Computed values

Q: What does ωB97M-V//r²SCAN+rVV10 give for butanal adsorbed on β-Si3N4(0001) with mixed OH/NH termination (6.0 and 6.0 groups per nm², respectively) (1.50 nm² cell) (remark: not checked against measurements; the slab has a lower form)?
A: The adsorption energy of the intact molecule, negative when bound is -0.79 eV.

Task: estimate the r²SCAN+rVV10 result for MoOF4 adsorbed on a full inhibitor layer of (dimethylamino)trimethylsilane (bound by SiMe3(NMe2) + H* → SiC3H9* + C2H7N; 2.7 per nm²), less one molecule per cell, on amorphous Al2O3 surface bearing 7.2 OH groups per nm² (1.11 nm² cell) (remark: not checked against measurements; one patch of a glass that a learned potential made; the slab has a lower form).
Answer: adsorption energy of the intact molecule, negative when bound -1.48 eV

Task: estimate the optB88-vdW//r²SCAN+rVV10 result for tetrakis(ethylmethylamido)hafnium adsorbed on a full inhibitor layer of acetic acid (bound by AcOH + OH* → C2H3O2* + H2O; 3.4 per nm²), less one molecule per cell, on amorphous SiO2 surface bearing 4.1 OH groups per nm² (1.45 nm² cell) (remark: not checked against measurements; one patch of a glass that a learned potential made; the slab has a lower form).
Answer: adsorption energy of the intact molecule, negative when bound -1.22 eV

Q: What does rev-vdW-DF2//r²SCAN+rVV10 give for HfCl4 adsorbed on a full inhibitor layer of 1,2,4-triazole (bound by triazole → C2H2N3* + ½ H2; 5.4 per nm²), less one molecule per cell, on bare Cu(111) surface (1.48 nm² cell) (remark: not checked against measurements; the inhibitors move aside, over an unknown barrier)?
A: The adsorption energy of the intact molecule, negative when bound is -1.46 eV.

Q: What does rev-vdW-DF2//r²SCAN+rVV10 give for WF6 adsorbed on a full inhibitor layer of aniline (bound by aniline → C6H6N* + ½ H2; 4.5 per nm²) on bare (100) face of TiN (1.78 nm² cell) (remark: not checked against measurements)?
A: The adsorption energy of the intact molecule, negative when bound is -0.48 eV.

Q: What does rev-vdW-DF2//r²SCAN+rVV10 give for MoCl5 adsorbed on a full inhibitor layer of 2,2,6,6-tetramethyl-3,5-heptanedione (enol) (bound by Hthd → C11H19O2* + ½ H2; 1.3 per nm²) on bare W(110) surface (1.48 nm² cell) (remark: not checked against measurements)?
A: The adsorption energy of the intact molecule, negative when bound is -2.38 eV.

Q: What does optB88-vdW//r²SCAN+rVV10 give for dicarbonyl(cyclopentadienyl)(ethyl)ruthenium adsorbed on a full inhibitor layer of acetylacetone (enol) (bound by Hacac → C5H7O2* + ½ H2; 2.5 per nm²), less one molecule per cell, on bare Ru(0001) surface (1.57 nm² cell) (remark: not checked against measurements; it binds more strongly between the inhibitors)?
A: The adsorption energy of the intact molecule, negative when bound is -0.99 eV.

Q: What does r²SCAN+rVV10 give for MoCl5 adsorbed on a full inhibitor layer of N,N-dimethylaniline (bound by PhNMe2 → C8H10N* + ½ H2; 2.0 per nm²) on bare Mo(110) surface (1.54 nm² cell) (remark: not checked against measurements)?
A: The adsorption energy of the intact molecule, negative when bound is -3.25 eV.

Q: What does ωB97M-V//r²SCAN+rVV10 give for bis(ethylcyclopentadienyl)ruthenium adsorbed on a full inhibitor layer of bis(dimethylamino)dimethylsilane (bound by SiMe2(NMe2)2 + H* → SiC4H12N* + C2H7N; 1.7 per nm²) on amorphous HfO2 surface bearing 6.7 OH groups per nm² (1.19 nm² cell) (remark: not checked against measurements; one patch of a glass that a learned potential made)?
A: The adsorption energy of the intact molecule, negative when bound is -0.93 eV.

Q: What does rev-vdW-DF2//r²SCAN+rVV10 give for H2 adsorbed on Co(0001)-(1×1)-H with H in fcc sites (0.84 nm² cell) (remark: not checked against measurements)?
A: The adsorption energy of the intact molecule, negative when bound is -0.05 eV.

Task: estimate the rev-vdW-DF2//r²SCAN+rVV10 result for (cyclopentadienyl)trimethoxohafnium adsorbed on amorphous TiO2 surface bearing 4.1 OH groups per nm² (1.46 nm² cell) (remark: not checked against measurements; one patch of a glass that a learned potential made).
Answer: adsorption energy of the intact molecule, negative when bound -1.87 eV

Task: estimate the optB88-vdW//r²SCAN+rVV10 result for MoO2Cl2 adsorbed on a full inhibitor layer of acetylacetone (enol) (bound by Hacac → C5H7O2* + H*; 2.6 per nm²) on clean C54-TiSi2(001) (1.57 nm² cell) (remark: not checked against measurements; the adsorbed precursor is ionized, so this holds only at about one per cell; the slab has a lower form).
Answer: adsorption energy of the intact molecule, negative when bound -0.99 eV

Task: estimate the rev-vdW-DF2//r²SCAN+rVV10 result for dimethylbis(methylcyclopentadienyl)hafnium adsorbed on amorphous WO3 with 4.1 OH per nm² (a model of tungsten's native oxide) (1.46 nm² cell) (remark: not checked against measurements; one patch of a glass that a learned potential made).
Answer: adsorption energy of the intact molecule, negative when bound -0.87 eV